Computed values

Calculations on a surface Ti atom (bonded to H and 7 Si, and to C of the adsorbate; level with the adsorbate-free surface's top heavy atom) beside intact adsorbed SiMe3(NHSiMe3) on clean C54 TiSi₂(001) surface (adsorbate coverage of 0.64 per nm²) with PBEsol ΔSCF on r²SCAN+rVV10 geometries (remark: its lab check passed, but had no case like this; the thin slab distorts; the surface is metastable, as it has a lower form; a bond of the surface opens) yield a ΔBE(Ti 2p3/2) vs. the substrate peak of 0.52 eV.